DFT results

bare W(110) versus methylated amorphous SiO2 (a model of SiOCH), with 2.8 Si-CH3 and 1.4 OH per nm², initial uptake of pentakis(dimethylamido)tantalum after the inhibitor acetic acid (100 Pa; a layer with a one-molecule gap in each cell wherever it stays, which leaves SiOCH with none), precursor at 10 Pa by transition-state theory on rev-vdW-DF2//r2SCAN+rVV10 (no better than guessing on published processes) (remark: this method missed its lab check on sticking probabilities; first steps on ideal surfaces, not a film's selectivity; one patch of a glass that a learned potential made; the slab may have a lower form; this approach missed its lab check on selectivity; uptake on W(110) is rough) -> log10 of the uptake rate on W(110) over that on SiOCH (150 °C) -86.8, log10 of the uptake rate on W(110) over that on SiOCH (250 °C) -72.2, log10 of the uptake rate on W(110) over that on SiOCH (350 °C) -62.0